{"formula": "Σ3 (112)[11̄0] symmetric tilt grain boundary of CsCl-structured RuAl with F in interstitial sites", "case": "with 1.15 solute atoms per square nanometre", "xc": "r2SCAN + Landauer transport", "remark": "this method missed its lab check on pure metals' clean boundaries; may not be converged", "segregation-induced change in GB specific resistance [fΩ m²]": 0.128, "AR [fΩ m²]": 0.783, "mean electron reflectivity [%]": 51.6, "area-normalised Landauer conductance, G/A [×10¹⁵ S/m²]": 0.6587}
{"formula": "a-InGaZnO₄ at a low density of 5.24 g/cm³", "case": "Ga atom (neighbours O at 1.82, 1.85 and 1.87 Å; nearest metal Zn at 2.81 Å; 1.49 Å from the defect) with the most spin in its sphere at an O vacancy (charge +1; the missing O was bonded to 1 In, 1 Ga and 1 Zn; nearest metals Ga at 1.5 Å, Zn at 2.0 Å, In at 2.4 Å, Zn at 3.0 Å and In at 3.6 Å)", "xc": "r²SCAN", "remark": "not checked against measurements; a learned potential made the glass; this method's Ga and In couplings were 30 to 70% too small in two measured radicals; the isotropic part lacks core polarization; this form is never the stable one in HSE06", "isotropic average Tr(A)/3 of the ⁶⁹Ga hyperfine tensor [MHz]": 1505, "smallest-magnitude principal component of the ⁶⁹Ga HFC tensor [MHz]": 1440, "⁶⁹Ga HFC tensor principal value of intermediate magnitude [MHz]": 1443, "largest-magnitude ⁶⁹Ga A-tensor principal component [MHz]": 1633}
{"formula": "antipolar orthorhombic (Pbca) Hf0.5Zr0.5O2 with Al on 6.25% of the cation sites and compensating vacancies on 1.56% of the O sites", "case": "clamped to the polar phase's (001) plane at 0% biaxial strain, in its own lowest orientation, one quasi-random Hf15Zr15Al2O63 cell", "xc": "r2SCAN+rVV10", "effective coordination number of oxygen": 3.3, "average bond length of O [angstrom]": 2.116}
{"formula": "vacancy-compensated Co-doped Pca2₁ Hf₀.₅Zr₀.₅O₂, Co on 6.25% of cation sites and vacancies on 3.12% of O sites", "case": "no applied stress, one SQS realization with cell contents Hf₁₅Zr₁₅Co₂O₆₂", "xc": "r2SCAN+rVV10", "remark": "not checked against measurements", "B_VRH [GPa]": 212, "G_VRH [GPa]": 97}
{"formula": "zinc-blende SiGe", "case": "defect pair of a gallium-for-silicon substitution and a silicon monovacancy, ordered compound, not a random alloy, M_tot(q = +1) = 0 μB, M_tot(q = 0) = 1 μB", "xc": "HISS", "remark": "the same atoms are lower as another defect; this method missed its lab check", "transition level ε(+1/0) measured from the VBM [eV]": 0.27, "transition level ε(+1/0) measured down from the CBM [eV]": 1.08}
{"formula": "clean Mo(110)", "case": "reaction MoCl5 → MoCl4* + Cl* at a full inhibitor layer of C6H6 (bound by C6H6 → C6H5* + ½ H2; 2.6 per nm²), less one molecule per cell,, surface cell area 1.54 nm², p = 10 Pa", "xc": "transition-state theory on r2SCAN+rVV10", "remark": "not checked against measurements; no saddle was found; the products lie above the transition state; with estimated vibrations", "log10 of the site-normalised forward rate (s⁻¹) at 400 °C, reverse step neglected": 4.1}
{"formula": "Pt", "sg": "Fm3̄m, no. 225", "case": "Ge substituting for Pt at the unstable stacking fault for 1/6[112̄] slip on (111)", "xc": "RPBE on r2SCAN geometries", "remark": "not checked against measurements", "ΔE_seg (site adjacent to the fault plane, nearest position, negative = segregation favored) [eV]": -0.083}
{"formula": "gas-phase ligand exchange MoH2Cp2 + SiH2Cl2 → MoHCp2Cl + SiH3Cl", "xc": "transition-state theory with Eckart tunneling on ωB97M-V//ωB97X-D3(BJ)", "remark": "not checked against measurements", "log10 of the per-collision reaction probability at 100 °C in the high-pressure limit": -23.4, "log10 of the per-collision reaction probability at 200 °C in the high-pressure limit": -19.6, "log10 of the per-collision reaction probability at 300 °C in the high-pressure limit": -17.0, "log10 of the per-collision reaction probability at 400 °C in the high-pressure limit": -15.2}
{"formula": "one Au atom on free-standing monolayer GaSe with one Se vacancy in the upper face", "xc": "HSE06+rVV10 on r2SCAN+rVV10 geometries", "remark": "not checked against measurements; the highest hop lies on one face, not in the crossing", "permeation barrier through the sheet from the upper side, relative to the adsorption site where the atom lands [eV]": 2.76, "out-of-plane diffusion barrier across the sheet from the bottom side, from the landing site [eV]": 0.19}
{"formula": "aqueous-phase, H₂PO₄⁻-mediated Si–N hydrolysis of the SiN_x cluster model Si(OH)₃-N(SiH₃)₂", "case": "plus 3 explicit H2O, etchant conc. 1 M, proceeding associatively", "xc": "ωB97M-V/SMD//B3LYP-D4", "remark": "this method missed its lab check; the change with temperature is unreliable; ωB97M-V's Si-N barriers are far below those from measured etch rates", "Gibbs free energy of activation ΔG‡ at 80 °C for the greatest climb from the reactants or any previously reached minimum [kJ/mol]": 93.9, "base-10 logarithm of the per-bond Eyring rate in s⁻¹ at 80 °C and an etchant concentration of 1 mol L⁻¹": -1.0, "Gibbs free energy of activation ΔG‡ at 160 °C for the greatest climb from the reactants or any previously reached minimum [kJ/mol]": 110.8, "base-10 logarithm of the per-bond Eyring rate in s⁻¹ at 160 °C and an etchant concentration of 1 mol L⁻¹": -0.4}
{"formula": "Ru(C6H6)(chd) adsorbed on Ru(0001)", "case": "chd: 1,3-cyclohexadiene", "xc": "optB88-vdW//rev-vdW-DF2", "remark": "the same calculation in rev-vdW-DF2 missed its lab check on binding energies", "adsorption Gibbs free energy ΔG_ads(T, p) at T = 200 °C and p = 10 Pa, harmonic approximation [eV]": -0.34, "adsorption Gibbs free energy ΔG_ads(T, p) at T = 300 °C and p = 10 Pa, harmonic approximation [eV]": -0.07, "adsorption Gibbs free energy ΔG_ads(T, p) at T = 400 °C and p = 10 Pa, harmonic approximation [eV]": 0.20}
{"formula": "alpha-quartz SiO₂", "case": "defect pair of a carbon-for-silicon substitution and a gallium-for-silicon substitution, charge 0, C1 symmetry, local vibrational mode: the highest of 2, mainly a stretch of O-C", "xc": "HSE06 at r2SCAN's lattice", "remark": "its lab check passed, but had no case like this", "harmonic wavenumber [cm-1]": 1688}
{"formula": "amorphous In-Ga-Zn-O (In:Ga:Zn = 3:1:1)", "case": "O atom (neighbours Ga at 1.92 Å (which has 4 O), Zn at 1.99 Å (4 O), In at 2.15 Å (5 O), In at 2.48 Å (6 O); 2.55 Å from the defect) at an O vacancy (charge 0; the missing O was bonded to 2 In, 1 Ga and 1 Zn; nearest metals In at 1.4 Å, Ga at 1.7 Å, Zn at 2.5 Å, In at 2.5 Å and In at 3.7 Å)", "xc": "HSE06 on r2SCAN geometries", "remark": "such values missed their lab check; a learned potential made the glass", "C_Q (e²qQ/h) of ¹⁷O [MHz]": 2.87, "electric field gradient asymmetry parameter": 0.75}
{"formula": "the reaction cyclo[CH(O)CHCH2CHCHCH]* → cyclo[CCH(O)CHCHCHCH2]* + H* on Rh(211)", "xc": "rev-vdW-DF2", "breaking C-H bond distance at the TS [angstrom]": 1.49, "rigid-slab imaginary frequency at the first-order saddle point, given as a positive number [cm-1]": 698, "Q_ads^TS (Bader, net) [e]": -0.72, "E_ZPE(TS) − E_ZPE(IS) [eV]": -0.15}
{"formula": "symmetric Σ29 (423) [112̄] tilt boundary in fcc aluminum", "xc": "PBEsol", "remark": "the same calculation in r2SCAN missed its lab check", "γGB [J/m2]": 0.575}
{"formula": "antipolar Pbca phase of Hf₀.₅Zr₀.₅O₂ with Ba substituted on 6.25% of the cation sites and 3.12% of the O sites vacant for charge compensation", "case": "no applied stress, one SQS realization with cell contents Hf₁₅Zr₁₅Ba₂O₆₂", "xc": "r2SCAN+rVV10", "remark": "not checked against measurements", "total energy difference with respect to the polar Pca2_1 polymorph [meV per formula unit]": -25.7}
{"formula": "clean W(110)", "case": "Hf(NO3)4 adsorbed on a full inhibitor layer of aniline (bound by aniline → C6H6N* + ½ H2; 2.0 per nm²), less one molecule per cell,, cell footprint 1.48 nm²", "xc": "transition-state theory on r2SCAN+rVV10", "remark": "not checked against measurements; the adsorbed precursor is ionized, so this holds only at about one per cell; with estimated vibrations", "activation energy for molecular desorption from the Arrhenius equation at 250 °C [eV]": 0.75, "log10 of the attempt frequency for molecular desorption in s⁻¹ at 250 °C": 17.7, "log10 of the molecular desorption rate constant in s⁻¹ at 150 °C": 8.8, "log10 of the molecular desorption rate constant in s⁻¹ at 250 °C": 10.5, "log10 of the molecular desorption rate constant in s⁻¹ at 350 °C": 11.6}
{"formula": "one added water molecule (whole or as two hydroxyls) in amorphous Ga-Zn oxide (Ga:Zn = 2:1)", "case": "at a site beside a void where it rests at charge 0 as two hydroxyls, with O bonded to Ga at 1.87 Å, Zn at 2.12 Å, and O bonded to Ga at 1.92 Å, Zn at 2.05 Å, Zn at 2.16 Å", "xc": "HSE06 (relaxed in HSE06)", "remark": "a learned potential made the glass; not checked against measurements, and a related check on crystals missed; one site in one model; includes a lasting rearrangement of the glass", "energy of two hydroxyls relative to the intact molecule [eV]": -0.20}
{"formula": "O vacancy near the interface between amorphous Al₂O₃ and bixbyite In₂O₃(001), Al₂O₃ on top", "case": "0.0 Å into the amorphous Al2O3 from interface 2, total charge +1, reaction: H in the O vacancy → the vacancy + H on a nearby anion", "xc": "r2SCAN + transition-state theory with a kT/h prefactor", "remark": "one path at one site in one model; not checked against measurements", "decadic logarithm of the forward rate constant in 1/s, corrected for zero-point energy, at 125 °C": -10.3, "decadic logarithm of the forward rate constant in 1/s, corrected for zero-point energy, at 400 °C": -0.6}
{"formula": "amorphous In₂O₃", "case": "O atom (bonded to 4 In; 3.70 Å from the defect) at an O vacancy holding one H (charge +1; as H on metal; the missing O was bonded to 4 In; nearest metals In at 2.0 Å, In at 2.1 Å, In at 2.4 Å, In at 2.4 Å and In at 3.7 Å)", "xc": "HSE06 on r2SCAN geometries", "remark": "such values missed their lab check; a learned potential made the glass", "C_Q (e²qQ/h) of ¹⁷O [MHz]": 3.64}
{"formula": "gas-phase dissociation MoCpH(CO)2 → MoCpH(CO) + CO", "xc": "B2GP-PLYP-D3(BJ)//ωB97X-D3(BJ)", "remark": "not checked against measurements; a ground state's spin is unsure", "dissociation energy at 0 K [eV]": 2.18}
{"formula": "clean Ir(111)", "case": "etch step CF4(g) → CF3 (on 1 Ir) + F (on 1 Ir) (CF4 breaking its C-F bond), simulation cell with a 1.02 nm² cross-section parallel to the surface", "xc": "RPBE//r2SCAN+rVV10", "remark": "not checked against measurements", "adsorption energy E_ads prior to reaction, with negative values for exothermic adsorption [eV]": 0.18, "reaction energy from the separated reactants to the product [eV]": 0.72}
{"formula": "O-terminated TiN(111) with 1 ML O on the sites of the next N layer and H on 1/3 of the O atoms", "case": "butanal adsorbed, cell footprint 0.93 nm²", "xc": "rev-vdW-DF2//r2SCAN+rVV10", "remark": "not checked against measurements", "adsorption energy for molecular (undissociated) adsorption, negative if favourable [eV]": -0.70}
{"formula": "aqueous cleavage of the Si-Si bond of SiH(OSiH3)2-SiH3 (a cluster model of silicon's native oxide) by HF", "case": "plus 3 explicit H2O, etchant conc. 1 M, proceeding associatively", "xc": "r2SCAN-D4/SMD//B3LYP-D4", "remark": "this method missed its lab check; the change with temperature is unreliable", "base-10 logarithm of the per-bond Eyring rate in s⁻¹ at 80 °C and an etchant concentration of 1 mol L⁻¹": -1.1}
{"formula": "[Ca(H₂O)₉]²⁺ + C₂H₆O₇P₂²⁻ = [Ca(C₂H₆O₇P₂)(H₂O)₅] + 4 H₂O (aqueous)", "case": "ligand, in any protonation state: 1-hydroxyethane-1,1-diphosphonate", "xc": "ωB97M-V/SMD//B3LYP-D4 with no outer waters", "remark": "this method missed its lab check; the method's mean absolute error on like measurements is 8.1 log units", "log10 of the stability constant at 25 °C": 14.6, "standard free energy of reaction (ΔG°_r, 25 °C) [kJ/mol]": -83.1}
{"formula": "an O vacancy near the interface of amorphous SiO2 on amorphous InGaZnO4", "case": "6.3 Å into the amorphous InGaZnO4 from interface 2, total charge 0, reaction: the O vacancy + H2 → 2 H on its cations", "xc": "RPBE", "remark": "one path at one site in one model; the products have a lower arrangement; not checked against measurements", "barrier height for the reverse reaction [eV]": 0.44}
{"formula": "bare NiSi(010), in the setting Pnma, whose b is the shortest axis", "case": "surface Ni atom (bonded to 4 Si, and to F of the adsorbate; 0.1 Å above the adsorbate-free surface's top heavy atom) beside intact adsorbed MoF6, coverage 0.89 per nm²", "xc": "r2SCAN+rVV10", "remark": "the thin slab distorts; the surface is metastable, as it has a lower form; partly dissociated, with a bond stretched by over 18%; at best metastable, as a reacted form is lower", "min. Ni-Si bond distance [angstrom]": 2.23, "length of the longest nickel–silicon bond [angstrom]": 2.37, "d(Ni–F_ads) [angstrom]": 2.13}
{"formula": "O-for-S substitution in suspended single-layer GeS with puckered (phosphorene-like) structure", "xc": "HSE06", "remark": "such values missed their lab check", "transition level ε(0/-1) measured from the VBM [eV]": 2.46, "transition level ε(0/-1) measured down from the CBM [eV]": -0.01, "absolute (0/-1) transition level (vacuum level = 0) [eV]": -3.13}
{"formula": "one HF molecule on free-standing monolayer 1H-WSe2 with two Se vacancies, one in each face and as close as they can be", "xc": "RPBE-D3(0) on r2SCAN+rVV10 geometries", "remark": "r2SCAN+rVV10 missed its lab check on the few such cases measured; one such state, which may not be the lowest", "energy relative to the free gas (dissociated and chemisorbed) [eV]": -0.24}
{"formula": "non-crystalline Al₂O₃ with 7.2 surface OH groups per square nanometer", "case": "reaction [C5H7O2]* + Mo(PhEt)2 → [C5H7O2]Mo(PhEt)* + PhEt (Mo(PhEt)2 = bis(ethylbenzene)molybdenum) at a full inhibitor layer of acetylacetone (enol) (bound by Hacac + OH* → C5H7O2* + H2O; 3.6 per nm²), surface cell area 1.11 nm², p = 10 Pa", "xc": "transition-state theory on optB88-vdW//r2SCAN+rVV10", "remark": "not checked against measurements; from a constrained structure, not a true saddle; one patch of a glass that a learned potential made; the slab has a lower form; the top may be a constrained point on the way into the layer; the true top may be higher; with estimated vibrations", "lg of the reactive collision probability at the surface at 250 °C": -19.0}
{"formula": "CH₃CH* → CH₃C* + H* on Si-terminated TiSi(210) (b < c < a)", "xc": "harmonic transition-state theory on optB88-vdW//rev-vdW-DF2", "remark": "the same calculation in rev-vdW-DF2 missed its lab check on barriers", "log10 of the forward rate coefficient in s⁻¹ at 200 °C": 4.3, "log10 of the forward rate coefficient in s⁻¹ at 300 °C": 5.9, "log10 of the forward rate coefficient in s⁻¹ at 400 °C": 7.0, "common logarithm of the rate constant of the back reaction in s⁻¹ per site, at 300 °C and unit coverages": 8.4}
{"formula": "TiTaN₂ (titanium tantalum nitride)", "sg": "I4₁/amd, no. 141", "case": "ruthenium diffusion by exchange with a vacancy, ordered alloy, substitutional on the N site, paired with a N vacancy", "xc": "optB86b-vdW on r2SCAN geometries", "remark": "the same calculation in r2SCAN missed its lab check", "activation energy of diffusion at a fixed vacancy concentration [eV]": 1.54}